{"compound": "the gas-phase dissociation CF3COF → CF3 + FCO", "system": "parent molecule: trifluoroacetyl fluoride", "method": "B2GP-PLYP-D3(BJ)//ωB97X-D3(BJ)", "remark": "not checked against measurements", "BDE(0 K) [eV]": 3.71}
{"compound": "reaction Zn(NCO)(g) → Zn(g) + NCO(g)", "method": "PBE0-D3(BJ)//ωB97X-D3(BJ)", "remark": "not checked against measurements", "BDE(0 K) [eV]": 1.99}
{"compound": "gas-phase dissociation SnH(NMe2) → SnH + NMe2", "method": "PBE0-D3(BJ)//ωB97X-D3(BJ)", "remark": "not checked against measurements", "BDE(0 K) [eV]": 2.60}
{"compound": "dissociation of ReOBr into ReBr and O in the gas phase", "method": "B2GP-PLYP-D3(BJ)//ωB97X-D3(BJ)", "remark": "not checked against measurements; includes a large, rough spin-orbit shift; a ground state's spin is unsure", "BDE(0 K) [eV]": 7.06}
{"compound": "gas-phase dissociation GaMe2F → GaMeF + CH3", "method": "CCSD(T)//ωB97X-D3(BJ)", "remark": "not checked against measurements", "BDE(0 K) [eV]": 3.25}
{"compound": "dissociation of CoFCl into CoCl and F in the gas phase", "method": "CCSD(T)//ωB97X-D3(BJ)", "remark": "not checked against measurements; spin-contaminated", "BDE(0 K) [eV]": 5.32}
{"compound": "the gas-phase dissociation ZnH(hmds) → ZnH + hmds", "system": "hmds: bis(trimethylsilyl)amido", "method": "ωB97M-V//ωB97X-D3(BJ)", "remark": "not checked against measurements", "BDE(0 K) [eV]": 4.03}
{"compound": "LuO → Lu + O (gas phase)", "method": "CCSD(T)//ωB97X-D3(BJ)", "remark": "not checked against measurements; includes a large, rough spin-orbit shift; an atom's spin-orbit lowering may be too small", "BDE(0 K) [eV]": 6.70}
{"compound": "gas-phase dissociation GeCl2(NMe3) → GeCl(NMe3) + Cl", "method": "PBE0-D3(BJ)//ωB97X-D3(BJ)", "remark": "not checked against measurements", "BDE(0 K) [eV]": 4.14}
{"compound": "the gas-phase dissociation CoBr → Co + Br", "method": "B2GP-PLYP-D3(BJ)//ωB97X-D3(BJ)", "remark": "not checked against measurements; the double hybrid and the other functionals disagree; spin-contaminated; an electronic state is unsure", "BDE(0 K) [eV]": 2.68}
{"compound": "dissociation of RhHCl₂ into RhCl₂ and H in the gas phase", "method": "r2SCAN-D4//ωB97X-D3(BJ)", "remark": "not checked against measurements; a ground state's spin is unsure", "BDE(0 K) [eV]": 2.57}
{"compound": "dissociation of SiF(NH₂)₂ into Si(NH₂)₂ and F in the gas phase", "method": "r2SCAN-D4//ωB97X-D3(BJ)", "remark": "not checked against measurements", "BDE(0 K) [eV]": 4.78}